Computed values

formula & method & remark & result \\
\hline
Pbam Bi$_{2}$Al$_{4}$O$_{9}$ (010) with a P6$_{3}$mc ZnO (11$\bar{2}$0) overlayer & r2SCAN+rVV10 & - & W$_{sep}$ 0.662 J/m2; shortest film–substrate distance 2.00 angstrom; dipole potential step across the interface 0.718 eV \\
1L antimonene contacted by Tl (10$\bar{1}$0) & r2SCAN+rVV10 & - & unrelaxed separation energy per unit area 0.445 J/m2; sheet-to-surface distance 2.77 angstrom; contact work function 3.67 eV; shift of the vacuum level caused by the 2D overlayer 0.359 eV \\
Pmc2$_{1}$ AlGaN$_{2}$ (010) [wurtzite (10-10)]/P4$_{2}$/ncm AuI (001) heterojunction & r2SCAN+rVV10 with HSE06 band edges & - & valence band step from the substrate to the film -1.17 eV; conduction band step from the substrate to the film 1.12 eV \\
Cmc2$_{1}$ Sr$_{2}$Nb$_{2}$O$_{7}$ (010) with an I4/mmm In (110) overlayer & r2SCAN+rVV10 & this method failed a lab check: work of separation & W$_{sep}$ 0.443 J/m2 \\